Computed values

With r2SCAN, we obtain for Al substituting for Pt (site 5 of 5) in TaPt14Cu (P4/mmm) (7.14% Al) an electronic density of states near the Fermi level (within about 0.4 eV) of 0.777 states/eV per atom.